Calculations on Al(CH₃)₃F* → Al(CH₃)₃* + F* on Ru(0001) with rev-vdW-DF2 (remark: this method missed its lab check; a bond is so stretched that an adsorbate may be little more than its pieces; a pose with a barely broken bond is lower; only an estimate, as no saddle converged; the top lies below the separated reactants or products) yield a forward activation barrier from the adsorbed reactant of 1.23 eV. With optB88-vdW//rev-vdW-DF2, we obtain for BF₃* → BF₂* + F* on Mo(111) (remark: the same calculation in rev-vdW-DF2 missed its lab check) a forward activation barrier from the adsorbed reactant of 0.32 eV and an E_TS − E(gas-phase reactant) of -0.91 eV.